Calculated properties

[GGA-PBEsol] O4 V3 (space group Fd-3m), (001) plane strained biaxially by +1.2%: net magnetic moment = 0.94 μB per atom
[PET-MAD-S 1.6 (machine-learned potential)] As2 Ba1 Hg1 Sr1 (space group P3m1), [1-100] axis strained uniaxially by +4.5%: volume = 31.3 Å³ per atom
[GGA-PBEsol] Pb5STe4 (space group I4/mmm), at 4 GPa: volume = 29.7 Å³ per atom
[PBE+U] Hf1 N2 O1 Si1 (space group P2_1): hole mass (harmonic mean over directions) = 2.646 m_e